| formula | space group | case | theory | remark | result |
|---|---|---|---|---|---|
| polar Pca2₁ phase of Hf₀.₇₅Zr₀.₂₅O₂ with 12.5 cat.% La and compensating vacancies on 3.12% of O sites | - | zero pressure, single Hf₂₁Zr₇La₄O₆₂ SQS realization, uniform (no nucleation or domain walls) switching via Pbcm with through-plane O displacement past the cations | LDA | not checked against measurements; includes an atom's hop to another site | polarization reversal barrier 164.9 meV per formula unit; E_reversed − E_initial (dopants fixed in place) 31.3 meV per formula unit; Ps along c (ΔP/2) 70.1 μC/cm2 |
| C | Fd-3m | S on C's site next to interstitial H, charge 0, spin 1/2, about Cs symmetry, nucleus: C with 3 C at 1.47 to 1.55 Å and 1 S at 1.71 Å, 1.71 Å from the atom with the most spin, mean of 2 alike | HSE06 | - | principal ¹³C hyperfine coupling constant of smallest magnitude 56.6 MHz; ¹³C hyperfine tensor eigenvalue with the second-largest absolute value 58.8 MHz; largest-magnitude principal value of the ¹³C hyperfine tensor 80.1 MHz; core-polarization contribution to the ¹³C isotropic hyperfine coupling constant -6.12 MHz |
| diamond-cubic Ge | Fd3̄m, cubic | Fe interstitial, at the measured lattice, charge +1, spin 3/2, about C3v symmetry, nucleus: Ge with 4 Ge at 2.45 to 2.53 Å and 1 Fe at 2.79 Å, 2.79 Å from the atom with the most spin, mean of 3 alike | HSE06 | the isotropic part lacks core polarization | germanium-73 hyperfine tensor eigenvalue closest to zero -3.18 MHz; ⁷³Ge A-tensor principal component (second largest in magnitude) -3.49 MHz; largest-magnitude principal value of the ⁷³Ge hyperfine tensor -4.59 MHz |
| a-Ga-Zn-O (cation ratio Ga:Zn = 5:1) | - | Zn atom (bonded to 4 O at 1.93 to 2.09 Å), defect-free, melt-quenched sample 7 | LAK on r2SCAN geometries | such values missed their lab check; a learned potential made the glass | ⁶⁷Zn quadrupole coupling constant (C_Q) 23.6 MHz |
| CH₃CH(CH₃)OH* → CH₃C(CH₃)OH* + H* on Rh(111) at a MeCp precoverage of 1.9 nm⁻² | - | slab cell with a surface area of 1.57 nm² | harmonic transition-state theory on RPBE//rev-vdW-DF2 | any barrier to entering the layer is left out; may be too fast, as any rise to the separated fragments isn't counted | log10(reaction probability per collision from the gas) at 300 °C, site blocking by the layer ignored -15.0 |
| germanium-doped InAlP₂ (P-4m2) with [Ge_Al] = 1.4×10²¹ cm⁻³ (12.5% of that sublattice) | - | non-SOC calculation, ordered alloy host at its undoped r2SCAN lattice constants, periodic neutral impurity array | HSE06 on r2SCAN geometries | not checked against measurements; one dopant per cell can't show mixed charge states | ratio of free-carrier concentration in the host bands to dopant concentration 0.00 |
| CH₃CHNCH₃* → CH₃CNCH₃* + H* on η2-CuAl(001) (Al/Cu-terminated, axis convention b < c < a) | - | - | harmonic transition-state theory on optB88-vdW//rev-vdW-DF2 | the same calculation in rev-vdW-DF2 missed its lab check on barriers | lg(k_fwd/s⁻¹) at 200 °C 9.3; lg(k_fwd/s⁻¹) at 300 °C 10.1; lg(k_fwd/s⁻¹) at 400 °C 10.6; log10(k_rev/s⁻¹) at 300 °C, per site at unit coverages 8.9; log10 of the reaction probability per incident gas molecule at 300 °C 0.0 |
| initially bare monoclinic HfO2(-111), then modified (O replaced by 2 Cl: 3.1 per nm²) | - | recoil ejection of Hf from the surface, kick along the outward normal to the Hf atom, which has 5 Hf-O and 1 Hf-Cl bonds to the surface and lies 2.63 Å below the highest atom, 1.31 nm² cell at 0 K, one trajectory after a recoil of 22.56 eV, the departing fragment being the kicked atoms with any ligands that hung on them, less any that have broken away | r2SCAN molecular dynamics | may be off, as the trajectory didn't conserve energy well | local magnetic moment of the ejected fragment (atomic spheres) at 456.04 fs 0.00 Bohr magnetons |
| a-In-Zn-O (cation ratio In:Zn = 1:5) | - | O atom (of a hydroxyl; neighbours Zn at 1.97 Å (which has 5 O), Zn at 2.05 Å (5 O), Zn at 2.09 Å (5 O); H at 0.969 Å; 0.97 Å from the defect) at interstitial H (charge +1; as a hydroxyl; nearest metals Zn at 2.4 Å, Zn at 2.5 Å, Zn at 2.5 Å, Zn at 2.6 Å and Zn at 2.6 Å), broadening of 1 eV, energy axis shifted so the ZnO peak matches experiment | LAK with a full core hole on r2SCAN geometries | not checked against measurements; a learned potential made the glass; includes a lasting rearrangement of the glass | height of the only peak in the O K-edge absorption cross-section 1.38 Mb |
| trigonal Cu₂Al₃ | P3̄m1, trigonal | free-standing 0.74 nm diameter [2-1-10] nanowire, 12 atoms per unit cell, composition Al₇Cu₅, T = 300 K, transport along the wire axis | RPBE on rescaled r2SCAN geometries | not checked against measurements; partly reconstructed from the ideal cut | G_ball 5.17 G₀; specific ballistic conductance Gb/A 0.908 ×10¹⁵ S/m²; (G_bal/A)/(G_bal/A)_bulk 1.49; conductivity relative to bulk at the same constant relaxation time 1.61 |
| reaction of Ni(CO)₄(g) with 9 AlH(CH₃)₂(g) to give NiAl₃(s), 6 Al(CH₃)₃(g), 4 CO(g) and 9/2 H₂(g) | - | - | rev-vdW-DF2 | this method missed its lab check, putting depositions too far uphill | ΔE_elec of reaction -2.88 eV; ΔG at 200 °C with each gas at 1 bar -4.75 eV; ΔG at 300 °C with each gas at 1 bar -5.15 eV; ΔG at 400 °C with each gas at 1 bar -5.53 eV |
| a-In-Zn-O (cation ratio In:Zn = 1:3) | - | O atom (bonded to 1 In and 2 Zn; to 1 In and 3 Zn without the defect; 3.06 Å from the defect) at an O vacancy with one H 3.0 Å away (charge -1; as H on metal; the missing O was bonded to 1 In and 3 Zn; the metals nearest to the vacant site are Zn at 1.4 Å, Zn at 1.5 Å, In at 2.1 Å, Zn at 2.5 Å and Zn at 3.2 Å) | LAK on r2SCAN geometries | such values missed their lab check; a learned potential made the glass; it may ionize in a larger cell; metals trap two of the electrons, and in HSE06 such forms are almost never as stable as charge +1 | ¹⁷O quadrupolar coupling constant C_Q 3.20 MHz |